{"formula": "Rh12 Sn7 Sr2", "sg": "P-6, hexagonal", "case": "wavelength: 633, thickness: 10", "xc": "DFT-PBEsol", "mean absorption of a small sphere in water from 400 to 700 nm [μm² per μm³]": 19.8, "mean absorption of a small sphere in water from 700 to 1350 nm [μm² per μm³]": 4.7, "mean ε2 of the transitions between bands from 800 to 2500 nm": 48.9}